Computed values

zinc bismuth titanium oxide (ZnBi$_{2}$TiO$_{6}$) (R3)
functional: r2SCAN
hole eff. mass (directional harmonic avg.): 1.550 m_e

LaAlSeS (Pm)
functional: PBEsol
remark: doubtful
hole eff. mass (directional harmonic avg.): 0.849 m_e

rhodium gallium bromide (RhGaBr$_{6}$) (C2)
functional: rVV10
remark: doubtful
hole eff. mass (directional harmonic avg.): 1.708 m_e

AuLi2PSe4 (I-42m)
functional: PBEsol+D4
hole eff. mass (directional harmonic avg.): 0.930 m_e
largest normal-mode wavenumber at the simulation cell's Brillouin-zone center: 420.1 cm-1

Ga4AlP4As (Imm2)
functional: optB86b-vdW
hole eff. mass (directional harmonic avg.): 0.225 m_e

lead magnesium selenide (PbMg$_{4}$Se$_{5}$) (Imm2)
functional: PBEsol+D3(BJ)
remark: doubtful
hole eff. mass (directional harmonic avg.): 1.966 m_e

CdZn$_{3}$SeTe$_{3}$ (R3m)
functional: r2SCAN+D4
hole eff. mass (directional harmonic avg.): 0.242 m_e

lanthanum molybdenum oxide (La$_{6}$MoO$_{12}$) (R-3)
functional: optB88-vdW
remark: doubtful
hole eff. mass (directional harmonic avg.): 3.102 m_e